Computed values

Q: What does HSE06 (on a learned potential's structures, which DFT didn't relax again where its forces were small, with any size correction from that potential's own relaxations, and in HSE06's lattice) give for orthorhombic perovskite GaLaO3 (ion: Cu, by: interstitial, directions: 1) (remark: here with no correction for the supercell's size)?
A: The HSE06 migration barrier of interstitial Cu along the lowest-energy path is 0.447 eV.

Q: What does DFT-r2SCAN give for Al4SiC4 (0001) in No. 186?
A: The surface energy σ is 1.14 J m⁻².

Task: estimate the DFT-r2SCAN result for sulfur at an interstitial site (S_i) in Zn15Ir in No. 187 (remark: for that concentration alone, with the framework broken).
Answer: binding energy Eb of one inserted S atom -0.59 eV

Q: What does DFT-r2SCAN give for YAP (AlYO3)?
A: The elongation of the equilibrium crystal habit is 1.06, the flatness of the crystal's equilibrium form is 1.02, the percentage area of the main crystallographic form in the equilibrium habit is 52 %, the weighted surface energy γ̄ (Wulff shape) is 1.70 J m⁻², the formation energy of a 5-nanometer particle is -3.500 eV atom⁻¹ and the sphericity of the equilibrium crystal shape is 0.938.